{"formula": "monoclinic hafnium oxide", "sg": "#14", "case": "pair made of carbon substituting for oxygen and niobium substituting for hafnium (CO–NbHf), ground-state structure at each charge state q", "xc": "DFT-HSE06", "remark": "not checked against measurements", "Ω_rel for q = +2 with E_F at the valence-band maximum [Å³]": 0.7, "relaxation volume in charge state +2 with the Fermi level at the conduction band minimum [Å³]": 0.8}
{"formula": "cubic cadmium telluride", "case": "tellurium vacancy (VTe), ground-state structure at each charge state q", "xc": "DD-r2SCAN", "remark": "not checked against measurements", "Ω_rel for q = +2 with E_F at the valence-band maximum [Å³]": 36.8, "relaxation volume in charge state +2 with the Fermi level at the conduction band minimum [Å³]": 63.6, "dΔE_f/dε for (001) in-plane biaxial strain (positive in tension), q = +2, ε_F = 0 at the VBM [meV/%]": -64, "strain sensitivity of the charged-state formation energy at the VBM, q = +2, uniaxial tensile stress along [110], signed per unit tensile strain [meV/%]": -32}
{"formula": "3C-silicon carbide", "case": "scandium substituting for silicon (ScSi), ground-state structure at each charge state q", "xc": "DFT-HSE06", "remark": "not checked against measurements", "Ω_rel at q = 0 [Å³]": 9.4, "formation energy sensitivity to equibiaxial tensile strain in the (001) plane for the defect with charge 0, ∂E_form/∂ε [meV/%]": -181, "minimum ∂E_form/∂ε over orientations, uniaxial tension along [110] with lateral relaxation, charge state 0 [meV/%]": -98, "maximum ∂E_form/∂ε over orientations, uniaxial tension along [110] with lateral relaxation, charge state 0 [meV/%]": -94}
{"formula": "β-gallium oxide", "sg": "#12", "case": "pair made of iron substituting for gallium and zinc substituting for gallium (FeGa–ZnGa), ground-state structure at each charge state q", "xc": "DD-r2SCAN", "remark": "not checked against measurements", "Ω_rel for q = -1 with E_F at the valence-band maximum [Å³]": 4.8, "relaxation volume in charge state -1 with the Fermi level at the conduction band minimum [Å³]": -2.4}